{"formula": "BaAg2SnSe4", "sg": "P-42c", "xc": "BLYP", "remark": "doubtful: it includes the strain energy of another functional's geometry", "ΔE_f [eV per atom]": -0.6}
{"formula": "Co2Sn3", "sg": "P63/mmc", "xc": "BEEF-vdW", "remark": "doubtful: it includes the strain energy of another functional's geometry", "ΔE_f [eV per atom]": 0.0}